Calculated properties

r²SCAN predicts that BaTi2O5 (Pnma) (-0.75% biaxial strain in the (100) plane) has a theoretical smallest direct gap of 3.485 eV.
revPBE0 gives CrO8SiY2 (I-4) (6 GPa) a theoretical smallest direct gap of 2.903 eV and a median energy of the optical transitions of 8.656 eV.
MS2 gives CdSbO2F (P21/m) a theoretical smallest direct gap of 2.210 eV.
Measurements on La2O3 (C-form, Ia-3) find an optical gap of 5.6 eV (film, onset of strong absorption, UV absorption edge). r²SCAN+D3(BJ) predicts that La2O3 (Pnma) (under biaxial strain of +1% in the (100) plane, other dimensions fixed) has a theoretical smallest direct gap of 3.188 eV.
GW (G0W0 from HSE06) predicts that NaNbO6W (P-42_1m) (-0.5% (001) biaxial strain) has a theoretical smallest direct gap of 4.357 eV.
r²SCAN predicts that SnGeSe2 (Pmn21) (+1% uniaxial strain along [100]) has a theoretical smallest direct gap of 1.076 eV.
r²SCAN0 gives Cd6Zn2Se5Te3 (P3m1) a theoretical smallest direct gap of 1.805 eV.
HSEsol gives Ge3Se8Sr2 (C2/m) (4 GPa) a theoretical smallest direct gap of 0.393 eV.
GW (G0W0 from PBEsol) predicts that Al7As2PSb4 (R3m) (4 GPa) has a theoretical smallest direct gap of 1.274 eV.
HSE06+D3 gives ordered BiSbS0.5Te2.5 (P2/m) (+1% (001) biaxial strain) a theoretical smallest direct gap of 0.415 eV, an energy relative to the unstrained cell of 1.453 meV/atom and a mean in-plane stress, positive in tension of 0.748 GPa.
Experiment gives unstrained GaAs0.2Sb0.8 (alloy, F-43m) a band gap of 0.68 eV (polycrystal, 300 K, optical). HSE06 gives ordered GaAs0.2Sb0.8 (I-4) (-0.75% (110) biaxial strain) a theoretical smallest direct gap of 0.852 eV, an energy relative to the unstrained cell of 1.320 meV/atom and a mean in-plane stress, positive in tension of -0.906 GPa.
MS-B86bl predicts that C11H13ClN2O (P-1) (uniaxial ε_[100] = +1.5%, ε⊥ = 0) has a theoretical smallest direct gap of 3.463 eV.